{"formula": "LiLa2NbO6", "sg": "P21/c", "case": "+1% biaxial strain in the (001) plane", "xc": "GGA-PBEsol", "remark": "without LO-TO splitting", "highest Γ-point phonon frequency [cm⁻¹]": 700}
{"formula": "YRh2PtB", "sg": "No. 123", "xc": "PET-OMat-S (machine-learned potential)", "remark": "without LO-TO splitting", "highest Γ-point phonon frequency [cm⁻¹]": 568}
{"formula": "Zn3TeS2", "sg": "I212121", "xc": "HSE", "remark": "without LO-TO splitting", "highest Γ-point phonon frequency [cm⁻¹]": 323}
{"formula": "InAl5P6", "sg": "R3", "case": "on the lattice of InGa5P6", "xc": "r²SCAN", "remark": "without LO-TO splitting", "highest Γ-point phonon frequency [cm⁻¹]": 451}
{"formula": "ZnCN2", "sg": "No. 122", "case": "under 6 GPa", "xc": "r²SCAN", "remark": "without LO-TO splitting", "highest Γ-point phonon frequency [cm⁻¹]": 2156}
{"formula": "Pd2Ni4ZnCd5", "sg": "No. 139", "case": "under 3 GPa", "xc": "r²SCAN", "remark": "without LO-TO splitting", "highest Γ-point phonon frequency [cm⁻¹]": 242}
{"formula": "naumannite (Ag2Se)", "xc": "GGA-PBEsol", "remark": "without LO-TO splitting", "highest Γ-point phonon frequency [cm⁻¹]": 186}
{"formula": "Cd3In2GaP3Se3", "sg": "No. 8", "case": "under 2 GPa", "xc": "r²SCAN", "remark": "without LO-TO splitting", "highest Γ-point phonon frequency [cm⁻¹]": 362}